Computed values

DFT-LDA run on B3GaN4 in P3m1 finished: computed smallest direct gap = 2.975 eV
PET-OMat-S (machine-learned potential) run on Al4NP2Sb in P3m1 finished: bulk modulus = 78 GPa
HISS run on CuAl2-type In2Cu in I4/mcm, +3% shear strain between [001] and [100] (remark: without LO-TO splitting) finished: highest zone-center phonon frequency = 174 cm-1
r2SCAN meta-GGA run on V2Rh in Fd-3m, on the lattice of Fe2Rh finished: lowest optical phonon at the zone centre (negative if imaginary) = 138.8 cm⁻¹
DFT-LDA run on PdZr2N in R-3m, #166, at the lattice parameters of Ti2PdN finished: density of states within about 0.2 eV of the Fermi level = 0.504 states/eV per atom, mean Fermi velocity = 4.455 10⁵ m/s
r²SCAN+D3(BJ) run on TaSe2 in R-3m, #166, applied [1-100]–[11-20] shear of +3.38% finished: density of states within about 0.2 eV of the Fermi level = 0.535 states/eV per atom, mean Fermi velocity = 5.072 10⁵ m/s, energy relative to the unstrained cell = 4.453 meV/atom, shear stress = 1.850 GPa
WC run on CuAuTi4 in P4/mmm, #123, at the lattice parameters of Ti4NiCu finished: density of states within about 0.2 eV of the Fermi level = 0.590 states/eV per atom
PET-OMat-S (machine-learned potential) run on Cs2MoF5 in P4/mmm, -0.75% biaxial strain in the (001) plane (remark: not the ground state) finished: lowest optical phonon at the zone centre (negative if imaginary) = 38.46 cm⁻¹
HSE06+D3(BJ) run on TiTe2 in R-3m, #166 finished: lowest optical phonon at the zone centre (negative if imaginary) = 104.2 cm⁻¹
r2SCAN meta-GGA run on CdPd7 in Fm-3m, #225, uniaxial strain ∥ [110]: -2.4% (remark: without LO-TO splitting) finished: highest zone-center phonon frequency = 229 cm-1
SevenNet-l3i5 (machine-learned potential) run on shirokshinite (Mg2NaKSi4O10F2) finished: formation energy = -2.84 eV/atom
optB88-vdW run on AlCo7 in Fm-3m, #225 finished: computed band gap = 0.00 eV
r2SCAN meta-GGA run on Co4GaAlSn2 in Pmmm (remark: without LO-TO splitting) finished: highest zone-center phonon frequency = 301 cm-1
rVV10 run on SnThLi2Se4 in P2/m, #10 finished: formation energy = -1.23 eV/atom
HSE06 hybrid DFT run on Sc2P in P4/nmm, #129, at the lattice parameters of Sc2As finished: computed band gap = 0.00 eV
DFT (PBEsol) run on Au4Ag2ZnCd in I4/mmm, +1% uniaxial strain along [110] finished: density of states within about 0.2 eV of the Fermi level = 0.288 states/eV per atom, energy relative to the unstrained cell = 0.130 meV/atom, uniaxial stress, positive in tension = 0.376 GPa